unsupported (110) slab of rutile SnO2 (space group P42/mnm) containing 6 cation layers, 2×1 cell, bare, doped with 1 Ti for Sn per 43 Å² cell, dopants in the middle layers
functional: r2SCAN+rVV10
remark: not checked against measurements
solution energy (taking up rutile TiO2 and giving off rutile SnO2): 0.348 eV per Ti
absolute change in vacuum-level offset upon doping: 0.11 eV

vacuum-separated ZrO2 (101) slab containing 6 cation planes and constructed from the tetragonal structure (space group P42/nmc), indexed on a 3.6 × 3.6 × 5.2 Å cell, with 2 H2O taken up on each face, doped with 1 Ti for Zr per 45 Å² cell, dopants in the middle layers
functional: LDA on r2SCAN+rVV10 geometries
remark: not checked against measurements
ΔE_sol (host + rutile TiO2 → doped host + monoclinic ZrO2): 0.315 eV per Ti

a free-standing (-111) film of 6 cation layers cut from monoclinic (P21/c) HfO2, with 2 H2O taken up on each face, doped with 1 Ti for Hf per 44 Å² cell, dopants in the middle layers
functional: r2SCAN on r2SCAN+rVV10 geometries
remark: not checked against measurements
ΔE_sol (host + rutile TiO2 → doped host + monoclinic HfO2): 0.317 eV per Ti